Simulation summary

Q: What does r2SCAN+SOC give for rhombohedral Fe (R-3m, #166)?
A: The calculated VBM–CBM gap is 0.0 eV.
When Fe (phase not stated) is measured, the band gap is 0 eV (a metal, no gap).

Task: estimate the WC result for hexagonal Al<sub>3</sub>Pd<sub>2</sub>Sc<sub>3</sub>Si (10-10) (P-62m, #189) (12.2 Å film).
Answer: calculated VBM–CBM gap 0.0 eV

Q: What does DFT-HSE06 give for the (001) surface of NbAu2 (Cmcm) (12.0 Å film)?
A: The calculated VBM–CBM gap is 0.0 eV.

Task: estimate the DFT-HSE06 result for a (100)-oriented film of AsCoHfZr (about 10 Å thick (on the ordered crystal's own axes), with Sb for the outermost As).
Answer: calculated VBM–CBM gap 0.0 eV